Computed values

Co (space group Fm-3m), (110) surface, 5.0 Å film; MEAM (force field); surface energy σ 2.24 J/m^2 [lab value: Co (Fm-3m): mean surface energy = 2.282 J/m² (high temperature, near melting point)]
tetragonal Bi2O2Se (space group I4/mmm, tetragonal), (101) facet, 3.7 Å thin film; PET-MAD-S 1.6+D3(BJ) (machine-learned potential); surface energy σ 0.57 J/m^2
monoclinic GaAlO3 (space group C2/m, monoclinic), (100) facet, 5.8 Å thin film; DFT (PBEsol); surface energy σ 0.73 J/m^2
β-Si3N4 (space group P6_3/m, hexagonal), (0001) facet, 4.4 Å thin film; DFT (PBE) (remark: doubtful: it includes the strain energy of another functional's geometry); surface energy σ 2.83 J/m^2 [lab value: Si3N4 (phase not stated): mean surface energy = 1.8 J/m² (clean powder surface)]
IrO2 (space group P42/mnm), (001) surface, 9.5 Å film; PET-OMat-S (machine-learned potential); surface energy σ 2.22 J/m^2
B27 TiSi, (001) facet, 5.0 Å thin film; PET-OMAD-S (machine-learned potential); surface energy σ 2.44 J/m^2
hexagonal MgFeB4 (space group P6/mmm, hexagonal), (11-20) facet, 9.0 Å thin film; SevenNet-l3i5 (machine-learned potential); surface energy σ 1.49 J/m^2
monoclinic RuNiSi2 (space group P2_1, monoclinic), (100) facet, 13.7 Å thin film; DFT (PBE) (remark: doubtful: it includes the strain energy of another functional's geometry); surface energy σ 2.40 J/m^2
monoclinic ordered TiSi0.5Ge0.5 (space group P2_1/m, monoclinic), (010) facet, 9.1 Å thin film; DFT (PBEsol); surface energy σ 1.90 J/m^2
cubic YP (space group Fm-3m, cubic), (001) facet, 11.2 Å thin film; DFT (PBEsol); surface energy σ 0.85 J/m^2
cubic FeMn (space group Pm-3m, cubic), (110) facet, 5.9 Å thin film; MS2 (remark: doubtful: it includes the strain energy of another functional's geometry); surface energy σ 1.73 J/m^2
orthorhombic HfZrN (space group Pmn2_1, orthorhombic), (100) facet, 6.5 Å thin film; DFT (PBE) (remark: doubtful: it includes the strain energy of another functional's geometry); surface energy σ 2.31 J/m^2
FeCo4 (space group I4/mmm), (110) surface, 7.1 Å film; DFT (PBE); surface energy σ 2.46 J/m^2
trigonal TlAlPAs (space group P3m1, trigonal), (11-20) facet, 4.1 Å thin film; DFT (PBEsol); surface energy σ 0.44 J/m^2
monoclinic Ga3P2As (space group Cm, monoclinic), (010) facet, 11.7 Å thin film; PET-OMat-S (machine-learned potential); surface energy σ 0.62 J/m^2
monoclinic ordered In0.25Ga0.5Al0.25P (space group Cm, monoclinic), (010) facet, 7.8 Å thin film; DFT (PBEsol); surface energy σ 0.72 J/m^2